Calculated properties

Task: estimate the RPBE result for Si-site Cl in Ni$_{2}$Si (dinickel silicide) in No. 62 (remark: not checked against measurements).
Answer: formation energy above that of the most favorable Cl site, at the Ni-rich extreme where the formation energy of a native defect falls to zero 0.00 eV, formation energy above that of the most favorable Cl site, at the Si-rich extreme where the formation energy of a native defect falls to zero 0.67 eV and E$_{f}$ − E$_{f}$,min for Cl sites at mid-range chemical potentials 0.00 eV

Q: What does r2SCAN meta-GGA give for Al-site Cl in Al$_{3}$Ni in No. 62 (Al 4c site) (remark: not checked against measurements)?
A: The formation energy above that of the most favorable Cl site, at the Al-rich extreme where the formation energy of a native defect falls to zero is 0.67 eV, the formation energy above that of the most favorable Cl site, at the Ni-rich extreme where the formation energy of a native defect falls to zero is 0.00 eV and the E$_{f}$ − E$_{f}$,min for Cl sites at mid-range chemical potentials is 0.00 eV.

Task: estimate the DFT (PBEsol) result for interstitial Cl in ScSi in Cmcm (remark: not checked against measurements).
Answer: formation energy above that of the most favorable Cl site, at the Sc-rich extreme where the formation energy of a native defect falls to zero 3.23 eV, formation energy above that of the most favorable Cl site, at the Si-rich extreme where the formation energy of a native defect falls to zero 0.50 eV and E$_{f}$ − E$_{f}$,min for Cl sites at mid-range chemical potentials 1.53 eV

Task: estimate the RPBE result for Al-site Cl in PtAl$_{2}$ (platinum dialuminide) in No. 225 (remark: not checked against measurements).
Answer: formation energy above that of the most favorable Cl site, at the Pt-rich extreme where the formation energy of a native defect falls to zero 0.52 eV, formation energy above that of the most favorable Cl site, at the Al-rich extreme where the formation energy of a native defect falls to zero 2.62 eV and E$_{f}$ − E$_{f}$,min for Cl sites at mid-range chemical potentials 1.57 eV

Q: What does r2SCAN meta-GGA give for Cl substituting for Mo in an off-center position in MoSi$_{2}$ (molybdenum disilicide) in No. 139 (remark: not checked against measurements)?
A: The formation energy above that of the most favorable Cl site, at the Mo-rich extreme where the formation energy of a native defect falls to zero is 6.27 eV, the formation energy above that of the most favorable Cl site, at the Si-rich extreme where the formation energy of a native defect falls to zero is 0.00 eV and the E$_{f}$ − E$_{f}$,min for Cl sites at mid-range chemical potentials is 1.85 eV.

Task: estimate the r2SCAN meta-GGA result for a Cl interstitial in PtAl in No. 198 (remark: not checked against measurements; a host atom left its site as it relaxed; may not be converged with the cell's size).
Answer: formation energy above that of the most favorable Cl site, at the Pt-rich extreme where the formation energy of a native defect falls to zero 3.05 eV, formation energy above that of the most favorable Cl site, at the Al-rich extreme where the formation energy of a native defect falls to zero 4.07 eV and E$_{f}$ − E$_{f}$,min for Cl sites at mid-range chemical potentials 3.08 eV

Task: estimate the RPBE result for Cl substituting for Zr in an off-center position in Al$_{3}$Zr (zirconium trialuminide) in No. 139 (Strukturbericht D0_23) (remark: not checked against measurements).
Answer: formation energy above that of the most favorable Cl site, at the Al-rich extreme where the formation energy of a native defect falls to zero 0.00 eV, formation energy above that of the most favorable Cl site, at the Zr-rich extreme where the formation energy of a native defect falls to zero 1.22 eV and E$_{f}$ − E$_{f}$,min for Cl sites at mid-range chemical potentials 0.00 eV

Q: What does DFT (PBEsol) give for Cl substituting for Rh in an off-center position in RhSi (rhodium silicide) in No. 198 (remark: not checked against measurements)?
A: The formation energy above that of the most favorable Cl site, at the Rh-rich extreme where the formation energy of a native defect falls to zero is 3.55 eV, the formation energy above that of the most favorable Cl site, at the Si-rich extreme where the formation energy of a native defect falls to zero is 0.00 eV and the E$_{f}$ − E$_{f}$,min for Cl sites at mid-range chemical potentials is 1.23 eV.

Task: estimate the DFT (PBEsol) result for Si-site Cl in TiSi$_{2}$ (titanium disilicide) in No. 63 (Si 4c site with nearest-neighbor Si at 2.51 Å) (remark: not checked against measurements).
Answer: formation energy above that of the most favorable Cl site, at the Ti-rich extreme where the formation energy of a native defect falls to zero 0.04 eV, formation energy above that of the most favorable Cl site, at the Si-rich extreme where the formation energy of a native defect falls to zero 0.14 eV and E$_{f}$ − E$_{f}$,min for Cl sites at mid-range chemical potentials 0.04 eV

Task: estimate the RPBE result for Cl substituting for Si in an off-center position in CaSi$_{2}$ (calcium disilicide) in No. 166 (Si 6c site with nearest-neighbor Si at 2.43 Å) (remark: not checked against measurements; it's magnetic in only some functionals).
Answer: formation energy above that of the most favorable Cl site, at the Ca-rich extreme where the formation energy of a native defect falls to zero 0.34 eV, formation energy above that of the most favorable Cl site, at the Si-rich extreme where the formation energy of a native defect falls to zero 1.50 eV and E$_{f}$ − E$_{f}$,min for Cl sites at mid-range chemical potentials 0.34 eV

Q: What does RPBE give for Al-site Cl in Al$_{8}$Mo$_{3}$ in No. 12 (the 4i Al site whose nearest neighbor is Al at 2.68 Å, cell with β = 101°) (remark: not checked against measurements)?
A: The formation energy above that of the most favorable Cl site, at the Al-rich extreme where the formation energy of a native defect falls to zero is 2.36 eV, the formation energy above that of the most favorable Cl site, at the Mo-rich extreme where the formation energy of a native defect falls to zero is 0.00 eV and the E$_{f}$ − E$_{f}$,min for Cl sites at mid-range chemical potentials is 0.73 eV.

Task: estimate the RPBE result for a Cl interstitial in RuAl (ruthenium aluminide) in No. 221 (remark: not checked against measurements; may not be converged with the cell's size).
Answer: formation energy above that of the most favorable Cl site, at the Ru-rich extreme where the formation energy of a native defect falls to zero 1.89 eV, formation energy above that of the most favorable Cl site, at the Al-rich extreme where the formation energy of a native defect falls to zero 2.48 eV and E$_{f}$ − E$_{f}$,min for Cl sites at mid-range chemical potentials 1.96 eV